compound & case & method & remark & ¹⁷O quadrupolar coupling constant C_Q [MHz] \\
\hline
InGaZnO$_{4}$ in the amorphous state & O atom (bonded to 2 In, 1 Ga and 1 Zn; 3.12 Å from the defect) at interstitial H (charge -1; as H on metal; nearest metals In at 1.7 Å, Ga at 2.4 Å, In at 2.6 Å, In at 3.1 Å and In at 3.2 Å) & LAK on r2SCAN geometries & such values missed their lab check; a learned potential made the glass; usually not the lowest form at this charge; the sign means little, as η is near 1 & -2.47 \\